Formula, Symmetry, Case, Theory, Formation energy E_f of the defect with charge +1 for a Fermi level at the top of the valence band [eV], Formation energy E_f of the defect with charge 0 for a Fermi level at the top of the valence band [eV], Formation energy E_f of the defect with charge -1 for a Fermi level at the top of the valence band [eV]
Lu2SiO5, P21/c, "N on O's site, site 4e at 0.29 0.06 0.3, in the growth that favours it most", r2SCAN with HSE06 band edges, 1.15, 2.48, 4.77